r²SCAN predicts that Zr2HgBi2N [P-3m1] has a theoretical band gap of 0.0 eV.
HSE predicts that CsBe2BS4 [Ima2] has a theoretical band gap of 4.2 eV.
HSE predicts that K3BiAs6Se12 [P-3] has a theoretical band gap of 2.1 eV.
r2SCAN+rVV10 gives BaBi2O6 [P-31m] a theoretical band gap of 1.9 eV. As measured, it has an optical gap of 2.6 eV (diffuse reflectance).
HSE gives Cd3O(OH)4 [R-3m] a theoretical band gap of 2.4 eV.
r²SCAN gives LaGaGeO5 [Pbam] a theoretical band gap of 3.9 eV.
r2SCAN+rVV10 predicts that KNaS [Pnma] has a theoretical band gap of 3.2 eV.
an optimally tuned hybrid gives Li2Si2O5 [Ccc2] a theoretical band gap of 9.4 eV.